Calculated properties

Within derived from AMSET without the carriers' screening of phonons (r²SCAN's bands fitted to HSE06's, with spin-orbit coupling), and from the phonons' Boltzmann equation (r²SCAN+rVV10), CaBi2Te4 (No. 166) is found to have a dimensionless figure of merit at 600 K, optimised over electron concentration, with the phonon thermal conductivity scaled from 300 K of 0.164.
Within derived from AMSET without the carriers' screening of phonons (r²SCAN's bands fitted to HSE06's, with spin-orbit coupling), and from the phonons' Boltzmann equation (r²SCAN), Zn2PN3 (Cmc21) is found to have a dimensionless figure of merit at 600 K, optimised over electron concentration, with the phonon thermal conductivity scaled from 300 K of 0.0127.
Within derived from AMSET without the carriers' screening of phonons (r²SCAN's bands fitted to HSE06's, with spin-orbit coupling), and from the phonons' Boltzmann equation (r²SCAN), Ga2SiTe (No. 115) (temperature: 300) is found to have a dimensionless figure of merit at 600 K, optimised over electron concentration, with the phonon thermal conductivity scaled from 300 K of 0.134.
ordered CdSe0.5S0.5 (No. 156) was studied in derived from AMSET without the carriers' screening of phonons (r²SCAN's bands fitted to HSE06's, with spin-orbit coupling), and from the phonons' Boltzmann equation (r²SCAN), where its dimensionless figure of merit at 600 K, optimised over electron concentration, with the phonon thermal conductivity scaled from 300 K equals 0.064.
Within derived from AMSET without the carriers' screening of phonons (r²SCAN's bands fitted to HSE06's, with spin-orbit coupling), and from the phonons' Boltzmann equation (r²SCAN), Y3InSe6 (No. 146) is found to have a dimensionless figure of merit at 600 K, optimised over electron concentration, with the phonon thermal conductivity scaled from 300 K of 0.332.
Within derived from AMSET without the carriers' screening of phonons (r²SCAN's bands fitted to HSE06's, with spin-orbit coupling), and from the phonons' Boltzmann equation (r²SCAN), Cd3Te2S (No. 9) (temperature: 300) is found to have a dimensionless figure of merit at 600 K, optimised over electron concentration, with the phonon thermal conductivity scaled from 300 K of 0.133.
Within derived from AMSET without the carriers' screening of phonons (r²SCAN's bands fitted to HSE06's, with spin-orbit coupling), and from the phonons' Boltzmann equation (r²SCAN), Ca4PBr5 (C2/m) is found to have a dimensionless figure of merit at 600 K, optimised over electron concentration, with the phonon thermal conductivity scaled from 300 K of 0.2476.
Within derived from AMSET without the carriers' screening of phonons (r²SCAN's bands fitted to HSE06's, with spin-orbit coupling), and from the phonons' Boltzmann equation (r²SCAN+rVV10), Rb2SeS2 (No. 36) is found to have a dimensionless figure of merit at 600 K, optimised over electron concentration, with the phonon thermal conductivity scaled from 300 K of 0.411.
ordered CdTe0.8S0.2 (No. 160) was studied in derived from AMSET without the carriers' screening of phonons (r²SCAN's bands fitted to HSE06's, with spin-orbit coupling), and from the phonons' Boltzmann equation (r²SCAN), where its dimensionless figure of merit at 600 K, optimised over electron concentration, with the phonon thermal conductivity scaled from 300 K equals 0.121.
HgZn2Se3 (Imm2) (temperature: 300) was studied in derived from AMSET without the carriers' screening of phonons (r²SCAN's bands fitted to HSE06's, with spin-orbit coupling), and from the phonons' Boltzmann equation (r²SCAN+rVV10), where its dimensionless figure of merit at 600 K, optimised over electron concentration, with the phonon thermal conductivity scaled from 300 K equals 0.205.
Within derived from AMSET without the carriers' screening of phonons (r²SCAN's bands fitted to HSE06's, with spin-orbit coupling), and from the phonons' Boltzmann equation (r²SCAN), KCuS (Pnma) is found to have a dimensionless figure of merit at 600 K, optimised over electron concentration, with the phonon thermal conductivity scaled from 300 K of 0.244.
LaHBr2 (No. 194) was studied in derived from AMSET without the carriers' screening of phonons (r²SCAN's bands fitted to HSE06's, with spin-orbit coupling), and from the phonons' Boltzmann equation (r²SCAN+rVV10), where its dimensionless figure of merit at 600 K, optimised over electron concentration, with the phonon thermal conductivity scaled from 300 K equals 0.0507.
Within derived from AMSET without the carriers' screening of phonons (r²SCAN's bands fitted to HSE06's, with spin-orbit coupling), and from the phonons' Boltzmann equation (r²SCAN+rVV10), SrGeSe2 (No. 26) is found to have a dimensionless figure of merit at 600 K, optimised over electron concentration, with the phonon thermal conductivity scaled from 300 K of 0.214.
Sr3AlO4F (I4/mcm) was studied in derived from AMSET without the carriers' screening of phonons (r²SCAN's bands fitted to HSE06's, with spin-orbit coupling), and from the phonons' Boltzmann equation (r²SCAN), where its dimensionless figure of merit at 600 K, optimised over electron concentration, with the phonon thermal conductivity scaled from 300 K equals 0.062.
LiGaO2 (Pna21) was studied in derived from AMSET without the carriers' screening of phonons (r²SCAN's bands fitted to HSE06's, with spin-orbit coupling), and from the phonons' Boltzmann equation (r²SCAN), where its dimensionless figure of merit at 600 K, optimised over electron concentration, with the phonon thermal conductivity scaled from 300 K equals 0.0105.
HgBeS2 (I-42d) was studied in derived from AMSET without the carriers' screening of phonons (r²SCAN's bands fitted to HSE06's, with spin-orbit coupling), and from the phonons' Boltzmann equation (r²SCAN), where its dimensionless figure of merit at 600 K, optimised over electron concentration, with the phonon thermal conductivity scaled from 300 K equals 0.144.
Within derived from AMSET without the carriers' screening of phonons (r²SCAN's bands fitted to HSE06's, with spin-orbit coupling), and from the phonons' Boltzmann equation (r²SCAN), Zn2SiTe4 (No. 121) is found to have a dimensionless figure of merit at 600 K, optimised over electron concentration, with the phonon thermal conductivity scaled from 300 K of 0.151.
Within derived from AMSET without the carriers' screening of phonons (r²SCAN's bands fitted to HSE06's, with spin-orbit coupling), and from the phonons' Boltzmann equation (r²SCAN), BaLaCuTe3 (Pnma) is found to have a dimensionless figure of merit at 600 K, optimised over electron concentration, with the phonon thermal conductivity scaled from 300 K of 0.325.
K2AgSb (Cmcm) was studied in derived from AMSET without the carriers' screening of phonons (r²SCAN's bands fitted to HSE06's, with spin-orbit coupling), and from the phonons' Boltzmann equation (r²SCAN), where its dimensionless figure of merit at 600 K, optimised over electron concentration, with the phonon thermal conductivity scaled from 300 K equals 0.425.
Within derived from AMSET without the carriers' screening of phonons (r²SCAN's bands fitted to HSE06's, with spin-orbit coupling), and from the phonons' Boltzmann equation (r²SCAN), HfSnO4 (No. 13) (temperature: 300) is found to have a dimensionless figure of merit at 600 K, optimised over electron concentration, with the phonon thermal conductivity scaled from 300 K of 0.0141.
Ag2MgGeS4 (No. 111) was studied in derived from AMSET without the carriers' screening of phonons (r²SCAN's bands fitted to HSE06's, with spin-orbit coupling), and from the phonons' Boltzmann equation (r²SCAN), where its dimensionless figure of merit at 600 K, optimised over electron concentration, with the phonon thermal conductivity scaled from 300 K equals 0.383.